With GGA-PBEsol, we obtain for CoAg4Ni3 intermetallic [Pm] (remark: doubtful) a formation energy per atom of 0.27 eV atom⁻¹.